Calculated properties

A substitutional calcium impurity at the dysprosium site in Dy2O3 (#206) (lattice site of multiplicity 8 and Wyckoff letter a, bonded to 6 O, bond lengths averaging 2.28 Å) was studied in HSE06 hybrid DFT, where its displacement of the Ca atom from the lattice site (charge +1) equals 0.10 Å.